Simulation summary

We ran r2SCAN on an N dangling bond (backed by three Ga) with added F near the interface of Al2O3 on GaN(0001) (1.3 Å into the GaN from interface 2, the N face, (000-1), of GaN against Al2O3) (remark: one site in one model; the site was built around H, so may be tight; a lower structure may be missing; the passivant doesn't stay bonded at the defect; the defect moves or rebonds away from this site; not checked against measurements) and found that its binding energy (positive if bound) relative to interstitial F 5.1 Å into the GaN (Fermi level at mid-gap of GaN) is 1.87 eV and its binding energy (positive if bound) relative to interstitial F 5.1 Å into the GaN (Fermi level at the CBM of GaN) is 1.61 eV.